Simulation summary

Cd4ZrTiO8 (P2221) by HSE06 → onset of strong absorption (10 per μm) 4.281 eV, reflectance at 589 nm 12.66 %, refractive index at 589 nm 2.104, extinction coefficient at 589 nm 0.000, refractive index at 193 nm 2.127, extinction coefficient at 193 nm 0.895
irarsite (IrAsS) (P2₁3) by r²SCAN → bulk modulus 182 GPa
tetragonal GeSe₂ (I-42d), neutral Ge vacancy, Ge-rich environment, 30 atoms per supercell by SCAN (remark: doubtful: it includes the strain energy of another functional's geometry) → defect formation energy 2.25 eV
Co2PtTe6 (P-31m), (11-20) surface, 13.4 Å film by PBEsol → surface energy 0.79 J/m2